Computed values

Task: estimate the optPBE-vdW result for the (001) surface of LaIn3Bi2 (C2/c) (4.6 Å film).
Answer: CBM depth below vacuum 4.20 eV